Computed values

Formula	System	Method	Remark	Result
SnSeTe	two-dimensional crystal, two layers, turned 180°, Te over Sn	LDA	-	density of states within about 0.2 eV of the Fermi energy 0.368 states/eV per atom
NbSe2	two-dimensional crystal, two layers, turned 180°, Se over a hollow	LDA	-	density of states within about 0.2 eV of the Fermi energy 0.845 states/eV per atom; bilayer E_bind per unit area 0.360 J m-2
TaS2	two-dimensional crystal, two layers, parallel, S over S	rev-vdW-DF2	-	density of states within about 0.2 eV of the Fermi energy 0.515 states/eV per atom; bilayer E_bind per unit area 0.274 J m-2
NbS2	two-dimensional crystal, two layers, turned 180°, S over a hollow	LDA	-	density of states within about 0.2 eV of the Fermi energy 0.817 states/eV per atom; bilayer E_bind per unit area 0.347 J m-2
SiTe2	two-dimensional crystal	PBE+D3(BJ)	-	density of states within about 0.2 eV of the Fermi energy 0.444 states/eV per atom
CoO2	sheet	r²SCAN+rVV10	-	density of states within about 0.2 eV of the Fermi energy 0.656 states/eV per atom; spin polarization near EF -99.97 %; highest spin moment of any atom 0.732 μ_B
Cr2S2Se	two-dimensional crystal, two layers, turned 180°, S over Cr	PBE+D3(BJ)	-	density of states within about 0.2 eV of the Fermi energy 0.670 states/eV per atom; spin polarization near EF 14.57 %; highest spin moment of any atom 2.272 μ_B
GaCBr	two-dimensional crystal, two layers, parallel, Br over Ga	r²SCAN+D3(BJ)	doubtful	density of states within about 0.2 eV of the Fermi energy 0.126 states/eV per atom
CrPI	two-dimensional crystal	rSCAN	-	density of states within about 0.2 eV of the Fermi energy 0.515 states/eV per atom; spin polarization near EF 100 %; highest spin moment of any atom 2.581 μ_B
In2GaSe4	sheet, two layers, turned 180°, Se over Se	PBE+D3(BJ)	-	density of states within about 0.2 eV of the Fermi energy 0.439 states/eV per atom; bilayer E_bind per unit area 0.189 J m-2
NbNI	sheet, two layers, parallel, I over I	rev-vdW-DF2	-	density of states within about 0.2 eV of the Fermi energy 0.553 states/eV per atom
GeSe2	two-dimensional crystal, two layers, turned 180°, Se over Se	LDA (VWN)+SOC	-	density of states within about 0.2 eV of the Fermi energy 0.337 states/eV per atom
GeSb2S4	two-dimensional crystal, two layers, turned 180°, S over a deeper S	rev-vdW-DF2	-	density of states within about 0.2 eV of the Fermi energy 0.127 states/eV per atom; bilayer E_bind per unit area 0.318 J m-2
TiSe2	sheet, two layers, parallel, Se over a deeper Se	r²SCAN+D3(BJ)	-	density of states within about 0.2 eV of the Fermi energy 0.232 states/eV per atom; bilayer E_bind per unit area 0.401 J m-2
HfSeTe	two-dimensional crystal, two layers, turned 180°, Te over Se	PBE+rVV10L	-	density of states within about 0.2 eV of the Fermi energy 0.215 states/eV per atom
GeGaSbTe4	two-dimensional crystal, two layers, turned 180°, Te over Sb	rVV10	doubtful	density of states within about 0.2 eV of the Fermi energy 0.675 states/eV per atom; bilayer E_bind per unit area 0.455 J m-2
Al2GeI2	two-dimensional crystal, two layers, turned 180°, I over Al	PBE+D3(BJ)	-	density of states within about 0.2 eV of the Fermi energy 0.213 states/eV per atom; bilayer E_bind per unit area 0.273 J m-2
PtClBr	two-dimensional crystal, two layers, turned 180°, Br over Pt	PBE+D3(BJ)	-	density of states within about 0.2 eV of the Fermi energy 2.026 states/eV per atom; bilayer E_bind per unit area 0.341 J m-2
FeBr2	two-dimensional crystal, two layers, parallel, Br over Fe	r²SCAN+rVV10	-	density of states within about 0.2 eV of the Fermi energy 0.838 states/eV per atom; spin polarization near EF -100 %; highest spin moment of any atom 3.579 μ_B; bilayer E_bind per unit area 0.208 J m-2
ZrCl	two-dimensional crystal, two layers, parallel, Cl over Cl	GGA-PBEsol	doubtful	density of states within about 0.2 eV of the Fermi energy 0.251 states/eV per atom
TaSTe	two-dimensional crystal, two layers, turned 180°, S over S	PBE+D3(BJ)	-	density of states within about 0.2 eV of the Fermi energy 0.735 states/eV per atom; bilayer E_bind per unit area 0.615 J m-2
TiSSe	sheet, two layers, turned 180°, S over Se	PBE+D3(BJ)	-	density of states within about 0.2 eV of the Fermi energy 0.237 states/eV per atom; bilayer E_bind per unit area 0.353 J m-2
HfSTe	sheet, two layers, turned 180°, Te over Hf	GGA-PBE	-	density of states within about 0.2 eV of the Fermi energy 0.165 states/eV per atom
TaSe2	two-dimensional crystal	LDA (VWN)	-	density of states within about 0.2 eV of the Fermi energy 0.818 states/eV per atom